Computed values

When MgS [F-43m] is calculated with r2SCAN, the calculated band-gap energy is 4.14 eV.